DFT results

1. amorphous Si$_2$N$_2$O surface with 1.7 NH$_2$/nm², 3.4 OH/nm² and 3.4 NH/nm², etch step (*NH)2(*O)SiF + HF(g) + NH3(g) → (*NH)2SiF2 + *OH + NH3(g) (HF breaking the Si-O back bond, with NH3 as the proton's relay), Si site with initial bond lengths Si–F 1.59 Å, Si–O 1.64 Å, Si–N 1.69 and 1.71 Å, 1.64 Å bond cleaved, 1.18 nm² cell: r²SCAN+rVV10 (remark: its edge-sharing tetrahedra may be unusually reactive; one patch of a glass that a learned potential made; one site of one small amorphous model; the surface is metastable, as it has a lower form) position of the slab's highest occupied electronic level after the step and loss of any gaseous product (vacuum level set to zero) -5.82 eV, position of the slab's lowest empty electronic level after the step and loss of any gaseous product (vacuum level set to zero) -1.39 eV, change in outward dipole moment per cell after the reaction step and removal of any gaseous product, relative to the surface before the step -0.18 e Å